DFT results

According to r²SCAN, a C dangling bond (backed by three Si, a C adatom over a second-layer C) with added H near the interface of SiO2 on the polar faces of 4H-SiC (model 2) (0.4 Å into the amorphous SiO2 from interface 1, the Si face, (0001), of 4H-SiC against SiO2) (remark: one site in one model; a lower structure may be missing; the defect moves or rebonds away from this site; the same calculation in HSE06 missed its lab check) has a binding energy (positive if bound) relative to interstitial H 7.2 Å into the 4H-SiC (Fermi level at the VBM of 4H-SiC) of 1.81 eV.